[r2SCAN meta-GGA] ScInGa2O6 (Cm) (remark: doubtful: it includes the strain energy of another functional's geometry): energy of mixing from InGaO3 and ScGaO3 in the C2/m structure = 4.761 meV/atom